Computed values

* HfO2 (space group Pca21), interstitial H next to interstitial O, charge +1, at a 3-fold site of O, C1 symmetry, local vibrational mode: the highest of 4, mainly a stretch of O-H: PBEsol at r²SCAN's lattice (remark: the structure may be metastable in r2SCAN) wave number within the harmonic approximation 3423 cm^-1
* 4H-silicon carbide (space group P63mc), O–N defect pair (O_i–N_C), 4H polytype, charge +1, Cs symmetry, local vibrational mode: the 2nd highest of 2, in a phonon gap: PBEsol at r²SCAN's lattice (remark: its lab check passed, but had no case like this) wave number within the harmonic approximation 713 cm^-1
* Si(100)-(2×1), with one OH and one H on each dimer, and every OH on the same side of the row, band of the Si-O stretch of OH bonded to Si (one mode per cell) at the reacting site before the step O-H* + SiMe3(NMe2) → O-SiMe3* + HNMe2, 1.2 nm² cell: rev-vdW-DF2 wave number (harmonic) 776 cm^-1
* alpha-quartz silicon dioxide, B–B defect pair (B_Si–B_Si), charge -1, C1 symmetry, local vibrational mode: the 2nd highest of 3, shared by the defect's B and B, in a phonon gap: HSE06 at r²SCAN's lattice (remark: its lab check passed, but had no case like this; may lie within the host's longitudinal optical band) wave number within the harmonic approximation 932 cm^-1
* (0001) face of beta-Si3N4 carrying 6.0 NH2 sites and 6.0 NH sites per nm², band of the scissor of NH2 bonded to Si (5 modes per cell) at the reacting site before the step Mo(CO)6 → Mo(CO)5* + CO, supercell cross-section 1.5 nm²: DFT (PBEsol) (remark: such values missed their lab check in r2SCAN+rVV10) mean harmonic wavenumber weighted by IR intensity 1443 cm^-1
* α-Al2O3 (space group R-3c), C on O's site next to interstitial H, charge +3, C1 symmetry, local vibrational mode: the highest of 4, mainly a stretch of C-H: RPBE at r²SCAN's lattice wave number within the harmonic approximation 3223 cm^-1
* aluminum nitride, H–vacancy defect pair (H_i–Vac_N), charge 0, Cs symmetry, local vibrational mode: the 3rd highest of 3, a bend or wag of H across its bonds to Al and Al: PBEsol at r²SCAN's lattice wave number within the harmonic approximation 1045 cm^-1
* gaseous WOCl2, name: dichlorooxotungsten: ωB97X-D3(BJ) (remark: a ground state's spin is unsure) harmonic frequency 1 of 6 (lowest to highest) 102 cm^-1, harmonic frequency 2 of 6 (lowest to highest) 106 cm^-1, harmonic frequency 3 of 6 (lowest to highest) 190 cm^-1, harmonic frequency 4 of 6 (lowest to highest) 403 cm^-1, harmonic frequency 5 of 6 (lowest to highest) 420 cm^-1, harmonic frequency 6 of 6 (lowest to highest) 1085 cm^-1